Simulation summary

## half-Heusler ScPdSb (F-43m)
LDA results
elastic tensor component C44: 62.85 GPa
polycrystalline Poisson's ratio ν (Hill average): 0.306
longitudinal sound speed in the polycrystalline material: 5.067 km/s
polycrystalline transverse sound velocity: 2.680 km/s
elastic Debye temperature θ_D: 327.1 K

## NaCsGeF6 (F-43m), on the lattice of NaTlGeF6
HSE06@PBE results
calculated direct band gap: 8.265 eV

## monoclinic YLuSi2O7 (C2), at 1.5 gigapascals
PBEsol results
softest optical mode frequency at q = 0 (negative if unstable): 99.47 cm⁻¹
average high-frequency dielectric constant: 3.307
orientationally averaged refractive index in the long-wavelength limit: 1.819

## cubic CsRbBiTlCl6 (F-43m)
PET-MAD-S 1.6 (machine-learned potential) results
formation energy from the elements: -1.64 eV/atom

## tetragonal Ta2O5 (I4/mmm), at 2.5 gigapascals
PBE results
calculated E_gap: 1.74 eV
observed: Ta2O5 (phase not stated) at ambient pressure: band gap = 3.9 eV

## orthorhombic ordered Sn0.25Si0.75O2 (Cmmm), Cmm2 ordering
rigid-ion Morse (force field) results
volume per atom: 9.2 Å³ per atom

## orthorhombic ordered Ge1.5Si1.5N4 (Imm2), -1% equibiaxial strain in (001)
PBE results
total energy per atom referenced to zero strain: 2.859 meV/atom
half-trace of the in-plane stress tensor (compression negative): -4.805 GPa

## cubic ordered Ba0.5Sr0.5TiO3 (Fm-3m)
rSCAN results
volume per atom: 12.3 Å³ per atom

## Sn2Te3S (Cm), -1.5% biaxial strain in the (010) plane
r²SCAN+D3(BJ) results
cell parameter a: 26.38 Å
lattice parameter b: 4.041 Å
lattice constant c: 6.851 Å
density: 6.119 g/cc
mean nearest-neighbor separation: 2.774 Å
d_min(Te–first shell): 2.870 Å

## monoclinic ordered Sn0.75Ge0.25O2 (C2/m), +4.5% equibiaxial strain in (010)
PET-OMat-S (machine-learned potential) results
volume per atom: 12.7 Å³ per atom

## trigonal ordered Sn0.25Si0.75C (P3m1), +2% equibiaxial strain in (0001)
PBE results
calculated E_gap: 1.25 eV

## orthorhombic BaCl2 (Pnma)
LDA results
CBM effective mass: 0.69 m_e

## hexagonal Ba5As3H (P63/mcm), in the unit cell of Sr5As3H
PBEsol results
reciprocal of the direction-averaged inverse hole effective mass: 0.152 m_e

## cubic CuZnAs (F-43m), -1% equibiaxial strain in (001)
PBE+D3(BJ) results
average DOS within approximately ±0.2 eV of the Fermi level: 0.112 states/eV per atom

## monoclinic ordered Mg0.5Zn0.5Cl2 (P2/m), in the unit cell of MgCdCl4
PBE+D3(BJ) results
mean nearest-neighbor separation: 2.523 Å
average distance from the Zn site to its 6 nearest neighbors: 2.520 Å

## monoclinic Sn2Sc2SeTe4 (Cm)
PBE results
CBM effective mass: 0.91 m_e